DFT results

formula; symmetry; theory; superconducting Tc for a Coulomb pseudopotential of 0.10 [K]; superconducting Tc for a Coulomb pseudopotential of 0.16 [K]
Sc4TiN5; I4/mmm; r²SCAN; 1.4; 0.18
BaSc2Sb2O; P4/mmm, no. 123; r²SCAN; 0.00; 0.00
Ca4PtZn3; Pmm2, no. 25; PBEsol + SOC; 0.31; 0.00
ScHfB4; P6/mmm, no. 191; PBEsol + SOC; 0.00; 0.00
Nb2Cr3Al; R-3m, no. 166; r²SCAN; 0.16; 0.00
Ir2Si; Pnma, no. 62; r²SCAN; 1.5; 0.38
LaSbTe; P4/nmm, no. 129; PBEsol + SOC; 0.35; 0.00
ThRhGa; P-62m, no. 189; r²SCAN; 1.1; 0.24
Pt5PbSi; P4/mmm, no. 123; PBEsol + SOC; 0.00; 0.00
Hf3C2N; P-3m1, no. 164; PBEsol + SOC; 0.00; 0.00
LaMg2AuSn; I4mm, no. 107; PBEsol + SOC; 0.00; 0.00
BaSn5; P6/mmm; PBEsol + SOC; 4.0; 2.4
Y3PdPt2In3; P-62m, no. 189; PBEsol + SOC; 0.71; 0.12
PtSi; Cmcm; PBEsol + SOC; 0.00; 0.00
YPdAl4Ge2; R-3m, no. 166; r²SCAN; 0.00; 0.00
Zr4Rh7Ge6; Im-3m, no. 229; r²SCAN; 0.28; 0.00
LaAlSi2; P-3m1, no. 164; r²SCAN; 0.73; 0.00
Li3Hg; Fm-3m, no. 225; r²SCAN; 3.5; 2.0
Sr2Cu3AlGe4; P-4m2, no. 115; r²SCAN; 0.24; 0.00
Pd3Se4; Fd-3m, no. 227; r²SCAN; 0.46; 0.00
Sc2Ni2Sn; P4/mbm; r²SCAN; 1.2; 0.25
Pd2HfIn; Fm-3m, no. 225; r²SCAN; 4.0; 2.4
Sc3As2Te; P63/mmc; r²SCAN; 0.00; 0.00
BaPtGe3; I4mm, no. 107; PBEsol + SOC; 0.26; 0.00